First-principles data

Ge on the Al site (GeAl) in Ti<sub>6</sub>Al<sub>2</sub>N (P-3m1, no. 164) (on 1 of 6 sublattice sites) was studied in r2SCAN+SOC, where its density of states within about 0.4 eV of the Fermi energy equals 0.893 states/eV per atom.
Within mTASK, HgZn3Se4 (Pmn21) is found to have a calculated maximum bandgap in the neighbourhood of the Fermi energy of 1.956 eV and a calculated E<sub>LUMO</sub> − E<sub>HOMO</sub> of 1.956 eV.
Within N12-SX, a neutral C antisite on the N site (CN) in a sheet of NiCuC<sub>4</sub>N<sub>4</sub> (20-atom supercell) is found to have a calculated E<sub>LUMO</sub> − E<sub>HOMO</sub> of 1.659 eV, a net spin magnetisation per cell of 1 Bohr magnetons and a largest on-site spin moment of 0.724 Bohr magnetons.
A neutral vacant Pd site (VPd) (site 5 of 5) in Pd<sub>14</sub>AuBi (P4/mmm, no. 123) (32-atom supercell) was studied in r2SCAN+SOC, where its density of states within about 0.4 eV of the Fermi energy equals 1.268 states/eV per atom.
Sb on the As site (SbAs) in Hf<sub>4</sub>C<sub>2</sub>AsS (P-6m2, no. 187) (on 1 of 4 sublattice sites) was studied in DFT-r2SCAN, where its a-axis lattice constant equals 3.402 Å, its lattice parameter c equals 12.39 Å, its mean distance between the dopant and its 6 nearest neighbours equals 2.829 Å and its atomic volume change ΔΩ/Ω<sub>0</sub> equals 1.245 %.
Within rVV10, Ni<sub>2</sub>B<sub>2</sub>ClF<sub>9</sub> (P1, no. 1) (distant pair) (remark: not the ground state; doubtful) is found to have a calculated maximum bandgap in the neighbourhood of the Fermi energy of 2.271 eV.
Within PET-MAD-S 1.6 (machine-learned potential), Pb<sub>2</sub>SnS<sub>3</sub> (Immm, no. 71) is found to have a volume of 26.1 Å³/atom.
Lu on the Au site (Lu<sub>Au</sub>) in A15 V<sub>3</sub>Au (Pm-3n, no. 223) (on 1 of 8 sublattice sites) was studied in DFT-r2SCAN, where its energy of substitution equals 2.23 eV.
Within DFT (LDA), an isolated sheet of Sn<sub>2</sub>PtSe<sub>6</sub> (R-3, no. 148) (N = 2 layers) is found to have an effective mass of electrons of 0.81 m₀.
Bi substituting for Se in TaPtSe2Te2 (P-3m1) (1 in 8) was studied in DFT-r2SCAN (remark: doubtful: it includes the strain energy of another functional's geometry), where its energy of substitution equals 0.65 eV.
Mg<sub>2</sub>SiO<sub>4</sub> (Cmc2<sub>1</sub>, no. 36) was studied in SCAN, where its calculated maximum bandgap in the neighbourhood of the Fermi energy equals 5.690 eV and its calculated E<sub>LUMO</sub> − E<sub>HOMO</sub> equals 5.690 eV. In experiments on Mg2SiO4 (forsterite, Pnma), the band gap is 8.7 eV (300 K, normal-incidence specular reflectance).
Within DFT-r2SCAN, Fe<sub>2</sub>Si<sub>8</sub>As<sub>3</sub>P<sub>5</sub> (P1, no. 1) is found to have an optical absorption threshold at 10 per micron of 2.048 eV, a reflectance R at λ = 589 nm of 44.72 %, an optical constant n at 589 nm of 4.967, an optical constant n at 193 nm of 1.595 and an optical extinction coefficient at a wavelength of 193 nm of 3.134.
Neutral H at an interstitial site (H<sub>i</sub>) in CdSnS<sub>2</sub> (P4/mmm, no. 123) (32-atom supercell) was studied in r2SCAN+D3(BJ), where its density of states within about 0.4 eV of the Fermi energy equals 0.121 states/eV per atom.
Within optPBE-vdW, the (010) face of SrAg<sub>2</sub>Te<sub>2</sub> (C2/c, no. 15) (8.8 Å thick film) is found to have an IP of 4.02 eV.
The (100) face of CsBi<sub>2</sub>F<sub>7</sub> (Cmmm, no. 65) (3.6 Å thick film) was studied in HISS, where its calculated energy band gap equals 5.79 eV.
Within DFT (LDA), the (100) face of BaHfWN<sub>4</sub> (P2<sub>1</sub>/m, no. 11) (10.8 Å thick film) (remark: doubtful: it includes the strain energy of another functional's geometry) is found to have an E<sub>surf</sub> of 1.16 J m-2.
Within r2SCAN+D3(BJ)-ATM, an isolated sheet of In<sub>5</sub>Ga<sub>3</sub>Te<sub>4</sub>Se<sub>4</sub> (Cm, no. 8) (1 ML) is found to have an effective mass of electrons of 0.32 m₀.
The (010) face of TiW<sub>3</sub> (Immm, no. 71) (4.4 Å thick film) was studied in DFT-HSE06, where its density of states within about 0.2 eV of the Fermi energy equals 0.793 states/eV per atom.
Within DFT-PBEsol, Be on the Mg site (BeMg) in Mg<sub>2</sub>Cd<sub>3</sub>HgTe<sub>6</sub> (P-4m2, no. 115) (on 1 of 8 sublattice sites) is found to have an energy of substitution of 1.24 eV.
InGaTe (P3m1, no. 156) was studied in MACE-MPA-0 (machine-learned potential), where its minimum optical phonon frequency ω<sub>min</sub> at the Γ point (imaginary modes negative) equals 67.65 cm⁻¹.
Within MS1, Ba on the Cs site (BaCs) in CsKPdH<sub>4</sub> (I-4m2, no. 119) (on 1 of 4 sublattice sites) (remark: doubtful) is found to have a net spin magnetisation per cell of 0.108 Bohr magnetons and a largest on-site spin moment of 0.003 Bohr magnetons.
Within DFT-r2SCAN, the (110) face of CaLa<sub>4</sub>Au<sub>5</sub> (P4/mmm, no. 123) (10.4 Å thick film) is found to have an E<sub>surf</sub> of 0.76 J m-2.
Within DFT-PBEsol, a neutral In vacancy (site 3 of 7) in In7GaPAs7 (P1) (32-atom cell) (remark: doubtful) is found to have a net spin magnetisation per cell of 0.401 Bohr magnetons and a largest on-site spin moment of 0.086 Bohr magnetons.
The (11-20) face of Ag<sub>3</sub>Cu (P-6m2, no. 187) (4.2 Å thick film) was studied in r2SCAN+D4, where its calculated energy band gap equals 0.00 eV.